First-principles data

* α-cristobalite SiO$_{2}$(101) with a single-silanol density of 4.9 nm⁻², band of the antisymmetric C-H stretch of CH3 bonded to N (the higher in wavenumber of 2 such; 5 modes per cell) at the reacting site before the step O-Mo(NMe2)3* → O-MoH(NMe2)2* + MeN=CH2 (earlier: Mo(NMe2)4 binds at O-H and loses NMe2 as HNMe2), 1.6 nm² per periodic cell: rev-vdW-DF2 (remark: not checked against measurements) out-of-plane IR intensity per cell 3.9 km/mol
* H–Si(100)(2×1) with one Si–H bond per dimer atom, band of the Si-N stretch of N bonded to two C and Si (mixed with the N-C stretch of CH3 bonded to N; N-C stretch of CH2 bonded to C and N; one mode per cell) at the reacting site after the step Si-H* + Hf(NEtMe)4 → Si-NEtMe* + HfH(NEtMe)3, 1.2 nm² per periodic cell: DFT-PBEsol (remark: not checked against measurements; the product may have lower forms; rough, from few k-points) IR intensity per cell summed over both in-plane directions 12 km/mol
* β-Si3N4(0001) with 6.0 NH2 and 6.0 NH per nm², band of the rock of NH2 bonded to Hf and Si (mixed with the Si-N stretch of NH2 bonded to Hf and Si; one mode per cell) at the reacting site before the step N-HfCl2(NH2)* + NH3 → N-HfCl(NH2)2* + HCl (earlier: HfCl4 binds at N-H and loses Cl as HCl, then NH3 replaces the grafted group's Cl with NH2, releasing HCl), 1.5 nm² cell: DFT-PBEsol (remark: not checked against measurements) out-of-plane IR intensity per cell 30 km/mol
* Ru(0001) with hcp-site O at one-quarter-monolayer coverage in a (2×2) arrangement, band of the symmetric Ru-C stretch of CH bonded to two C and Ru (one mode per cell) at the reacting site after the step RuCp2 → C10H9Ru* + H* (RuCp2 dissociates at a C-H bond of a ring), 1.0 nm² per periodic cell: r²SCAN+rVV10 (remark: not checked against measurements; the product may have lower forms) out-of-plane IR intensity per cell 1.7 km/mol
* amorphous InGaZnO$_{4}$ with a surface OH density of 6.9 nm⁻², band of the Ga-O stretch of O bonded to Ga and W (one mode per cell) at the reacting site after the step O-H* + WF6 → O-WF5* + HF, 1.2 nm² per periodic cell: DFT-PBEsol (remark: not checked against measurements; one small patch, and a learned potential made the glass; the product may have lower forms; less sure, as it couples to atoms that were held) out-of-plane IR intensity per cell 7.7 km/mol